{"formula": "ZrCuGe", "sg": "Pnma, No. 62", "xc": "DFT-r2SCAN", "a-axis plasma energy [eV]": 3.8, "plasma frequency along the b axis [eV]": 2.7, "ωp (E ∥ c) [eV]": 2.9}
{"formula": "Ti2MnRh2CuGa2", "sg": "P-4m2, No. 115", "xc": "DFT-r2SCAN", "Drude plasma frequency [eV]": 3.2, "Fermi velocity vF (rms) [×10⁶ m/s]": 0.41, "total DOS at the Fermi level (both spins) [per eV per atom]": 0.31, "electron-phonon coupling strength": 0.20, "electron-phonon coupling parameter for transport": 0.22, "λtr-weighted median phonon energy [meV]": 17}
{"formula": "alpha-V3S", "xc": "DFT-r2SCAN", "a-axis plasma energy [eV]": 1.7, "ωp (E ∥ c) [eV]": 2.4}
{"formula": "Sc3Cu4Ge2Si2", "sg": "Immm, No. 71", "xc": "DFT-r2SCAN", "Drude plasma frequency [eV]": 3.2, "Fermi velocity vF (rms) [×10⁶ m/s]": 0.59, "total DOS at the Fermi level (both spins) [per eV per atom]": 0.17, "electron-phonon coupling strength": 0.13, "electron-phonon coupling parameter for transport": 0.14, "λtr-weighted median phonon energy [meV]": 22}
{"formula": "Ti5CN4", "sg": "Immm, No. 71", "xc": "DFT-r2SCAN", "Drude plasma frequency [eV]": 6.7, "Fermi velocity vF (rms) [×10⁶ m/s]": 0.66, "total DOS at the Fermi level (both spins) [per eV per atom]": 0.38, "electron-phonon coupling strength": 0.65, "electron-phonon coupling parameter for transport": 0.85, "λtr-weighted median phonon energy [meV]": 31}
{"formula": "ErPdIn", "sg": "P-62m", "xc": "DFT-r2SCAN", "a-axis plasma energy [eV]": 3.0, "ωp (E ∥ c) [eV]": 5.3}
{"formula": "MnCoGa2", "sg": "P4/mmm, No. 123", "xc": "DFT-PBEsol", "majority-spin plasma energy [eV]": 3.9, "majority-spin density of states at the Fermi level [per eV per atom]": 0.18, "λ (majority spin)": 0.16, "transport e-ph coupling strength of majority-spin electrons": 0.19, "Drude plasma energy ħω_p in the minority-spin channel [eV]": 2.7, "Fermi-level DOS of minority-spin electrons [per eV per atom]": 0.24}
{"formula": "LaRh2B2C", "sg": "I4/mmm", "xc": "DFT-r2SCAN", "Drude plasma frequency [eV]": 4.5, "Fermi velocity vF (rms) [×10⁶ m/s]": 0.56, "logarithmic moment ωln of the Eliashberg function [meV]": 22, "λ-weighted rms phonon frequency √⟨ω²⟩ [meV]": 45, "λ⟨(ħω)²⟩ [meV²]": 610, "phonon energy at which the cumulative electron-phonon coupling λ(ω) reaches half its total [meV]": 17}
{"formula": "Sc4Ir7Si6", "sg": "Im-3m, No. 229", "xc": "DFT-r2SCAN", "Drude plasma frequency [eV]": 2.7, "Fermi velocity vF (rms) [×10⁶ m/s]": 0.34, "logarithmic moment ωln of the Eliashberg function [meV]": 20, "λ-weighted rms phonon frequency √⟨ω²⟩ [meV]": 26, "λ⟨(ħω)²⟩ [meV²]": 190, "phonon energy at which the cumulative electron-phonon coupling λ(ω) reaches half its total [meV]": 19}
{"formula": "LaIrGe3", "sg": "I4mm, No. 107", "xc": "PBEsol + SOC", "Drude plasma frequency [eV]": 3.6, "Fermi velocity vF (rms) [×10⁶ m/s]": 0.57, "total DOS at the Fermi level (both spins) [per eV per atom]": 0.30, "electron-phonon coupling strength": 0.31, "electron-phonon coupling parameter for transport": 0.30, "λtr-weighted median phonon energy [meV]": 14}
{"formula": "LaZnGa6", "sg": "P4/mmm", "xc": "DFT-r2SCAN", "a-axis plasma energy [eV]": 7.1, "ωp (E ∥ c) [eV]": 3.2}
{"formula": "LaAg2Si2", "sg": "I4/mmm, No. 139", "xc": "DFT-r2SCAN", "a-axis plasma energy [eV]": 4.4, "ωp (E ∥ c) [eV]": 4.2}
{"formula": "Sc3MgZn4", "sg": "I4/mmm, No. 139", "xc": "DFT-r2SCAN", "Drude plasma frequency [eV]": 3.5, "Fermi velocity vF (rms) [×10⁶ m/s]": 0.46, "total DOS at the Fermi level (both spins) [per eV per atom]": 0.39, "electron-phonon coupling strength": 0.27, "electron-phonon coupling parameter for transport": 0.28, "λtr-weighted median phonon energy [meV]": 15}
{"formula": "Ca4Pd5P5", "sg": "Cmcm, No. 63", "xc": "DFT-PBEsol", "a-axis plasma energy [eV]": 3.9, "plasma frequency along the b axis [eV]": 2.8, "ωp (E ∥ c) [eV]": 2.4}
{"formula": "Sc2Ni3Si", "sg": "P6_3/mmc, No. 194", "xc": "DFT-r2SCAN", "Drude plasma frequency [eV]": 3.1, "Fermi velocity vF (rms) [×10⁶ m/s]": 0.35, "logarithmic moment ωln of the Eliashberg function [meV]": 22, "λ-weighted rms phonon frequency √⟨ω²⟩ [meV]": 25, "λ⟨(ħω)²⟩ [meV²]": 130, "phonon energy at which the cumulative electron-phonon coupling λ(ω) reaches half its total [meV]": 22}
{"formula": "B19 WIr", "xc": "PBEsol + SOC", "a-axis plasma energy [eV]": 5.8, "plasma frequency along the b axis [eV]": 6.5, "ωp (E ∥ c) [eV]": 5.7}
{"formula": "YRu3B2", "sg": "P6/mmm", "xc": "DFT-r2SCAN", "a-axis plasma energy [eV]": 3.9, "ωp (E ∥ c) [eV]": 5.5}
{"formula": "ZrNiAl-type ErPdAl", "xc": "DFT-r2SCAN", "a-axis plasma energy [eV]": 3.8, "ωp (E ∥ c) [eV]": 5.7}
{"formula": "C16 Zr2Ni", "sg": "I4/mcm", "xc": "DFT-r2SCAN", "Drude plasma frequency [eV]": 3.1, "Fermi velocity vF (rms) [×10⁶ m/s]": 0.25, "logarithmic moment ωln of the Eliashberg function [meV]": 12, "λ-weighted rms phonon frequency √⟨ω²⟩ [meV]": 15, "λ⟨(ħω)²⟩ [meV²]": 180, "phonon energy at which the cumulative electron-phonon coupling λ(ω) reaches half its total [meV]": 14}
{"formula": "YPtSn", "sg": "P-62m, No. 189", "xc": "PBEsol + SOC", "a-axis plasma energy [eV]": 2.1, "ωp (E ∥ c) [eV]": 3.8}
{"formula": "Pt5TlSi", "sg": "P4/mmm, No. 123", "xc": "PBEsol + SOC", "Drude plasma frequency [eV]": 3.9, "Fermi velocity vF (rms) [×10⁶ m/s]": 0.40, "total DOS at the Fermi level (both spins) [per eV per atom]": 0.57, "electron-phonon coupling strength": 0.37, "electron-phonon coupling parameter for transport": 0.39, "λtr-weighted median phonon energy [meV]": 9.3}
{"formula": "SmPtAl", "sg": "Pnma, No. 62", "xc": "DFT-r2SCAN", "a-axis plasma energy [eV]": 3.5, "plasma frequency along the b axis [eV]": 3.7, "ωp (E ∥ c) [eV]": 2.7}
{"formula": "rock-salt yttrium bismuthide", "xc": "DFT-r2SCAN", "Drude plasma frequency [eV]": 2.1, "Fermi velocity vF (rms) [×10⁶ m/s]": 0.68, "logarithmic moment ωln of the Eliashberg function [meV]": 12, "λ-weighted rms phonon frequency √⟨ω²⟩ [meV]": 15, "λ⟨(ħω)²⟩ [meV²]": 20, "phonon energy at which the cumulative electron-phonon coupling λ(ω) reaches half its total [meV]": 17}
{"formula": "La2Au3GaAl4", "sg": "P-4m2, No. 115", "xc": "DFT-r2SCAN", "a-axis plasma energy [eV]": 5.4, "ωp (E ∥ c) [eV]": 3.3}